Calculated properties

With r2SCAN+rVV10, we obtain for Pca2₁ ZrO<sub>2</sub> with 6.25% Ga on cation sites, compensated by vacancies on 1.56% of O sites (clamped to the polar phase's (001) plane at +2% biaxial strain, in its own lowest orientation, one quasi-random Zr30Ga2O63 cell) a mean Bader charge on Ga atoms of 2.00 e, a mean Bader charge on Zr atoms of 2.69 e and a mean Bader charge on O atoms of -1.34 e.
Calculations on Li/Zr co-substituted wurtzite GaN with cation-site fractions of 8.33% Li and 16.7% Zr (stress-free, one quasi-random Ga36Zr8Li4N48 cell) with r2SCAN+rVV10 yield a mean Bader charge on Ga atoms of 1.65 e, a mean Bader charge on Zr atoms of 2.30 e, a mean Bader charge on Li atoms of 0.88 e and a mean Bader charge on N atoms of -1.69 e.